DFT results

a-HfO₂/a-Al₂O₃ stack, O atom (bonded to 1 H at 0.96 Å and 2 Al at 1.89 to 1.99 Å; bonded to the added H; 2.6 Å into the amorphous Al2O3 from the interface) at interstitial H (charge +1; 1.9 Å into the amorphous Al2O3 from the interface) in a stack | r2SCAN ΔSCF on HSE06 geometries (remark: atoms' shifts narrowly missed their lab check; one small model of the interface) | core-level O 1s binding-energy shift (relative to the mean line inside the amorphous Al2O3 without the defect): 2.47 eV